With PBEsol, we obtain for Au substituting for Si at the Σ5 (001) twist grain boundary in diamond-cubic Si (charge 0, GB area of 1.48 nm² per solute atom) (remark: not checked against measurements) an energy change on moving the solute from a substitutional site in bulk Si to the most stable segregation site of -0.93 eV.